DFT results

SiFI2⁻ + Cl dissociation channel of electron attachment to an isolated SiFClI2 molecule | ωB97M-V//ωB97X-D3(BJ) (remark: not checked against measurements) | thermochemical threshold at 0 K 1.37 eV
a-HfO2 with a surface OH coverage of 6.7 per nm², N,N-dimethylaniline adsorbed, cell footprint 1.19 nm² | transition-state theory on optB88-vdW//r2SCAN+rVV10 (remark: not checked against measurements; one patch of a glass that a learned potential made) | Arrhenius activation energy Ea,des for desorption of the intact molecule, T = 250 °C 1.13 eV | base-10 logarithm of the rate constant for desorption of the intact molecule in s⁻¹ at 150 °C 5.3 | base-10 logarithm of the rate constant for desorption of the intact molecule in s⁻¹ at 250 °C 7.8 | base-10 logarithm of the rate constant for desorption of the intact molecule in s⁻¹ at 350 °C 9.6 | base-10 logarithm of the rate constant for desorption of the intact molecule in s⁻¹ at 450 °C 10.8
GaF3(01-12) surface at its five-coordinated site, ligand transfer F* + SiHCl(CH3)2 → Cl* + SiHF(CH3)2, which hands Cl to a top Ga atom (originally bonded to 5 F), simulation cell with a 2.01 nm² cross-section parallel to the surface | HSE06-D3(BJ)//r2SCAN+rVV10 (remark: not checked against measurements; the ligand ends on another atom) | energy change of reaction, separated reactants to products after desorption -0.61 eV | desorption energy of the gaseous reaction product 0.63 eV
a-SiO2 at a surface coverage of 4.1 OH/nm², reaction O-H* + SiMe3(NHSiMe3) → O-SiMe2(NHSiMe3)* + CH4 (first ligand exchange), calculated in a cell of 1.45 square nanometers | r2SCAN+rVV10 (remark: not checked against measurements; one patch of a glass that a learned potential made) | E(pre-reaction complex) − E(surface) − E(gas-phase reactant) -1.20 eV | final-state energy with the by-product desorbed, referenced to the isolated reactants -1.85 eV | final-state energy with the by-product desorbed, referenced to the isolated reactants (best site found) -2.23 eV | energy of reaction with all products still adsorbed, relative to the isolated reactants -2.11 eV | ΔE for desorption of the volatile product 0.26 eV
Cl substituting for Mo at the coincidence interface of tetragonal MoSi2(110) with Ti(0001), 1 solute per 0.71 nm², 4:9 surface unit cell match, twist angle 0.1°, Ti strain 2.8% and 2.5% | RPBE (remark: not checked against measurements; an idealized interface, with no sites tried inside the Ti) | min E_seg vs. substitutional solute in bulk MoSi2 (E_seg < 0: segregation favored) -4.03 eV
monoclinic (P21/c) HfO2 with Ba on 6.25% of the cation sites and compensating vacancies on 3.12% of the O sites, stress-free, one quasi-random Hf30Ba2O62 cell | r2SCAN+rVV10 (remark: not checked against measurements) | pseudocubic lattice parameter, shortest axis 5.133 Å | median of the three pseudocubic lattice parameters 5.141 Å | longest edge of the pseudocubic cell 5.369 Å
aqueous-phase complexation reaction TaO(OH)3(H2O)2 + HCO3⁻ + H⁺ ⇌ Ta(HCO3)(OH)4(H2O) + H2O, ligand, in any protonation state: carbonate | ωB97M-V/SMD//B3LYP-D4 with 12 explicit outer waters plus a DLPNO-CCSD(T) correction found without them (remark: not checked against measurements, and ωB97M-V/SMD's mean absolute error on binding constants is 1.8 log units) | logarithm of the equilibrium constant (log_10 K) at 25 °C 3.0
addition channel of the gas-phase MoO2I2 + H2 reaction leading to Mo(OH)2I2 | ωB97M-V//ωB97X-D3(BJ) (remark: not checked against measurements) | ΔH of reaction at 298 K -23.0 kJ/mol | reaction free energy ΔG at 100 °C and 1 bar 10.8 kJ/mol | reaction free energy ΔG at 200 °C and 1 bar 20.3 kJ/mol | reaction free energy ΔG at 300 °C and 1 bar 29.8 kJ/mol | reaction free energy ΔG at 400 °C and 1 bar 39.3 kJ/mol
clean copper (111) surface, ordered monolayer of the alkyne C12H5F17 (R-C≡CH → RCC* + ½ H2, R = 1H,1H,2H,2H-perfluorodecyl), grafting density 2.6 molecules/nm², 1 per simulation cell | rev-vdW-DF2 | total number of gauche linkages in the tails 0 per cell | average number of molecule–surface bonds 4 per molecule | average adsorbate–substrate bond length d(C–Cu) 2.11 Å
the gas-phase dissociative ionization e⁻ + SnF2(NH2) → SnF(NH2) + F⁺ + 2 e⁻ | ωB97M-V//ωB97X-D3(BJ) (remark: not checked against measurements) | thermochemical threshold at 0 K 20.34 eV
initially bare Mo(110), after adsorbing 14.3 Cl per nm², 0.84 nm² cell | rev-vdW-DF2//r2SCAN+rVV10 (remark: a rebuilt layer, which a real surface needn't reach; r2SCAN+rVV10 missed its lab check on level shifts) | electronic work function 5.76 eV | change in surface work function compared with the surface before modification 0.99 eV
gas-phase reaction HN(CH3)2 + Si(OH)(OSiH3)3 → H2O + Si(OSiH3)3(N(CH3)2), second reactant: a molecular model of a lone silanol; surface modeled: silica | ωB97M-V//ωB97X-D3(BJ) (remark: not checked against measurements) | H(TS) − ΣH(isolated starting reactants) at 298 K for step 2 of 2 on the singlet path 73.1 kJ/mol